## InGa4AlP6 (space group #156)
HISS results
lowest Γ-point phonon frequency excluding acoustic modes (imaginary reported as negative): 49.11 cm-1

## LaAgMgAl4 (space group #123), on the lattice of LaAgMgIn4
PET-OMAD-S (machine-learned potential) results
lowest Γ-point phonon frequency excluding acoustic modes (imaginary reported as negative): 38.76 cm-1

## SrZn3O4 (space group #221)
rigid-ion Morse (force field) results
lowest Γ-point phonon frequency excluding acoustic modes (imaginary reported as negative): -168.6 cm-1

## Sc3Pd2Cu (space group #123)
DFT (PBEsol) results
lowest Γ-point phonon frequency excluding acoustic modes (imaginary reported as negative): 84.05 cm-1